Calculated properties

PET-OMat-S (machine-learned potential) run on BeCdGe2As4 (space group I-4, tetragonal) finished: lowest zone-center optical phonon frequency (negative if imaginary) = 64.80 1/cm, lattice thermal conductivity at room temperature, averaged over x, y and z = 11.21 W m⁻¹ K⁻¹, lattice thermal conductivity perpendicular to the c axis at room temperature = 12.06 W m⁻¹ K⁻¹, c-axis lattice thermal conductivity at room temperature = 9.508 W m⁻¹ K⁻¹, average κ_L at room temperature (isotopically pure) = 11.56 W m⁻¹ K⁻¹
SevenNet-0 (machine-learned potential) run on intermetallic Mg2Sc2Cu (space group I4/mmm, tetragonal), -1.5% uniaxial strain along [100], other dimensions held finished: lowest zone-center optical phonon frequency (negative if imaginary) = 96.39 1/cm
DFT-r2SCAN run on lead germanide (PbGe2) (space group I41/amd, tetragonal) (remark: metallic, and in good metals electrons carry most of the heat; the lattice part leaves out scattering by electrons, so may be too high) finished: lowest zone-center optical phonon frequency (negative if imaginary) = 36.45 1/cm, lattice thermal conductivity at room temperature, averaged over x, y and z = 11.75 W m⁻¹ K⁻¹, lattice thermal conductivity perpendicular to the c axis at room temperature = 12.85 W m⁻¹ K⁻¹, average κ_L at room temperature (isotopically pure) = 12.07 W m⁻¹ K⁻¹
PET-OMat-S (machine-learned potential) run on intermetallic Ca4CuZn (space group P4/mmm, tetragonal) finished: lowest zone-center optical phonon frequency (negative if imaginary) = 51.48 1/cm
MACE-MPA-0 (machine-learned potential) run on ordered BaCaSi0.5Ge0.5Te4 (space group Pm, monoclinic) finished: lowest zone-center optical phonon frequency (negative if imaginary) = -43.21 1/cm
DFT-HSE06 run on Al3Ge (space group Fm-3m) finished: lowest zone-center optical phonon frequency (negative if imaginary) = 123.9 1/cm
SevenNet-l3i5+D3(BJ) (machine-learned potential) run on Cs4TlCl5 (space group I4) finished: lowest zone-center optical phonon frequency (negative if imaginary) = 29.05 1/cm
PET-OMat-S (machine-learned potential) run on ordered YTe0.5S0.5 (space group R3m, rhombohedral) finished: lowest zone-center optical phonon frequency (negative if imaginary) = 120.2 1/cm
SOGGA run on infinite-layer CaCuO2, +3% biaxial strain in the (100) plane, other dimensions held finished: lowest zone-center optical phonon frequency (negative if imaginary) = 54.25 1/cm
rVV10 run on IBr3 (space group P-1, triclinic), at 3 GPa finished: lowest zone-center optical phonon frequency (negative if imaginary) = 45.11 1/cm
DFT-r2SCAN run on intermetallic Ni5Cd (space group P4/mmm, tetragonal) finished: lowest zone-center optical phonon frequency (negative if imaginary) = 89.66 1/cm
DFT-r2SCAN run on cubic double perovskite Sr2AlTaO6, +2% biaxial strain in the (110) plane finished: lowest zone-center optical phonon frequency (negative if imaginary) = 34.43 1/cm, orientationally averaged electronic relative permittivity ε_r,∞ = 4.012, n_avg (long-wavelength limit, mean over directions) = 2.003
DFT-PBEsol run on α-cristobalite SiO2, -1% biaxial strain in the (110) plane finished: lowest zone-center optical phonon frequency (negative if imaginary) = 40.29 1/cm
DFT-PBEsol run on vanadium molybdenum germanide (VMoGe4) (space group C2/m, monoclinic) finished: lowest zone-center optical phonon frequency (negative if imaginary) = 138.9 1/cm
DFT-PBEsol run on ordered Ga2S2Te0.5Se0.5 (space group Imm2, orthorhombic) finished: lowest zone-center optical phonon frequency (negative if imaginary) = 49.06 1/cm, orientationally averaged electronic relative permittivity ε_r,∞ = 6.168, n_avg (long-wavelength limit, mean over directions) = 2.483
PET-OMAD-S (machine-learned potential) run on SiGe3 (space group I-42d) finished: lowest zone-center optical phonon frequency (negative if imaginary) = 82.39 1/cm
DFT-HSE06 run on AgIn2PSe2 (space group I-4m2, tetragonal), -1% biaxial strain in the (001) plane finished: lowest zone-center optical phonon frequency (negative if imaginary) = 34.93 1/cm
DFT-PBEsol run on In3SiCN3 (space group Pm, monoclinic) finished: lowest zone-center optical phonon frequency (negative if imaginary) = 89.41 1/cm
r2SCAN+D3(BJ) run on palladium platinum tin sulfide (PdPtSn2S8) (space group P-1, triclinic), +3.6% biaxial strain in the (100) plane finished: lowest zone-center optical phonon frequency (negative if imaginary) = 76.52 1/cm
rVV10 run on 2H-TaS2 (space group P63/mmc, hexagonal), +3% uniaxial strain along [1-100], other dimensions held finished: lowest zone-center optical phonon frequency (negative if imaginary) = 23.42 1/cm
DFT-r2SCAN run on ordered Ga0.4Al0.6P0.6As0.4 (space group R3m, rhombohedral), -0.5% biaxial strain in the (0001) plane finished: lowest zone-center optical phonon frequency (negative if imaginary) = 53.50 1/cm, orientationally averaged electronic relative permittivity ε_r,∞ = 8.582, n_avg (long-wavelength limit, mean over directions) = 2.930
EAM (force field) run on MoPd2Au2 (space group P-3m1) finished: lowest zone-center optical phonon frequency (negative if imaginary) = 35.25 1/cm
DFT-PBEsol run on tetragonal PbTiO3 (space group P4mm, tetragonal), -2% uniaxial strain along [100] finished: lowest zone-center optical phonon frequency (negative if imaginary) = 98.54 1/cm
rVV10 run on PbBrI (space group P21/m, monoclinic), -1% biaxial strain in the (100) plane finished: lowest zone-center optical phonon frequency (negative if imaginary) = 18.25 1/cm